DFT results

compound; system; functional; remark; log10(kf/s⁻¹) with zero-point energy correction at 125 °C; log10(kf/s⁻¹) with zero-point energy correction at 400 °C
near-interface Ge dangling bond backed by three Ge, GeO2 on Ge(001); 1.5 Å into the Ge from interface 2, total charge 0, reaction: Ge• + HF → Ge-F + H; RPBE + transition-state theory with a kT/h prefactor; "one path at one site in one model; the released atom ends up bonded, not free; more than one step, with one saddle converged; the reactants have a lower arrangement; not checked against measurements"; -3.1; 3.7
SiO2 on Si0.5Ge0.5(001) strained to Si; Si dangling bond (backed by two Si and one Ge, a centre of the Pb family) near the interface, 0.9 Å into the Si0.5Ge0.5 from interface 1, total charge 0, reaction: Si• + H2 → Si-H + H; LC-ωPBE + transition-state theory with a kT/h prefactor; "one path at one site in one model; the released atom ends up bonded, not free; the reactants have a lower arrangement; the same calculation in HSE06 missed its lab check"; 2.1; 6.7